DFT results

Within HSE06, Ga₃Ir₂NiTi₃(101̄0) surface (P6̄2m) (18.4 Å film) is found to have a computed energy gap of 0.00 eV.